Simulation summary

According to DFT-HSE06, the (10-10) surface plane of rhombohedral In3Se in No. 166 (6.8 Å film) has a calculated E_gap of 0.0 eV.